DFT results

Formula & Symmetry & Theory & Remark & Enthalpy of formation [eV atom⁻¹] \\
\hline
GaAu & I41/amd & MS2 & doubtful: it includes the strain energy of another functional's geometry & -0.1 \\
Zn6AgZr2 & P6/mmm & PET-OMAD-S (machine-learned potential) & - & -0.2 \\